Formula, Space group, Theory, Remark, Result
Hf₄BeSr₂₃O₃₂(001), No. 65, DFT-r2SCAN, perhaps lowered by a distortion, specific surface energy 0.58 J/m2
Sn₈Zn₃Cd₄CrSb₁₆, No. 82, r2SCAN+rVV10, -, ΔEf -0.03 eV per atom